DFT results

Calculations on ordered Sn₀.₅Si₁.₅GeC (Cm) with PET-OMat-S (machine-learned potential) yield an energy of formation of 0.32 eV per atom. With LAK, we obtain for Al₂SnS (I4̄2d) an energy of formation of -0.30 eV per atom.